Computed values

CaPt2Y in P4/mmm, -1.5% uniaxial strain along [001] by DFT-HSE06 -> lowest optical phonon at the zone centre (negative if imaginary) 71.12 cm⁻¹
dhcp Pd in P63/mmc by MACE-MPA-0 (machine-learned potential) -> lowest optical phonon at the zone centre (negative if imaginary) 55.94 cm⁻¹
K2NaIrH6 in Fm-3m, +1.6% biaxial strain in the (110) plane by DFT-r2SCAN -> lowest optical phonon at the zone centre (negative if imaginary) 115.3 cm⁻¹, mean electronic relative permittivity 3.203, long-wavelength refractive index (mean over directions) 1.790
Te2Ti in R3m by DFT (LDA) -> lowest optical phonon at the zone centre (negative if imaginary) 70.91 cm⁻¹
AcNa2ScSe4 in P2/m by SevenNet-0 (machine-learned potential) -> lowest optical phonon at the zone centre (negative if imaginary) 57.55 cm⁻¹
CrS in P63/mmc by DFT-r2SCAN (remark: not the ground state) -> lowest optical phonon at the zone centre (negative if imaginary) 132.7 cm⁻¹
C3SiTiV in P3m1, at 1.5 GPa by DFT-PBEsol -> lowest optical phonon at the zone centre (negative if imaginary) 95.43 cm⁻¹
rhombohedral AlLaO3, -1% uniaxial strain along [11-20] by DFT-PBEsol -> lowest optical phonon at the zone centre (negative if imaginary) -27.72 cm⁻¹
PtS10Sn2Ti2 in P-3m1 by rVV10 -> lowest optical phonon at the zone centre (negative if imaginary) 14.39 cm⁻¹
TaTiN2 in Pmn21 by DFT-PBEsol -> lowest optical phonon at the zone centre (negative if imaginary) 69.96 cm⁻¹
Cu3Au-type InMg3 by PET-OMat-S (machine-learned potential) -> lowest optical phonon at the zone centre (negative if imaginary) 122.7 cm⁻¹
Ba2N2Br in C2/c, -0.8% uniaxial strain along [100] by DFT-PBEsol -> lowest optical phonon at the zone centre (negative if imaginary) 62.91 cm⁻¹